First-principles data

r2SCAN molecular dynamics run on α-quartz SiO2(0001) with 9.7 geminal silanols per nm², one impact of a neutral 25 eV Ar atom, incident along the normal, on a line that passes 1.53 Å from O at the top and 1.77 Å from H 0.1 Å below the top, slab at 0 K (remark: not checked against measurements; one trajectory, not a mean) finished: number of the slab's bonds left broken = 0.00
PBEsol molecular dynamics run on Mo(110) + 0.5 ML O (3-fold hollow, 2×1), one impact of a neutral 50 eV Ar atom, incident along the normal, on a line that passes 0.97 Å from Mo 0.1 Å below the top and 1.70 Å from Mo at the top, slab at 0 K (remark: not checked against measurements; one trajectory, not a mean) finished: number of the slab's bonds left broken (between the atoms that remain, after relaxing) = 3, number of new bonds in the slab (between the atoms that remain, after relaxing) = 3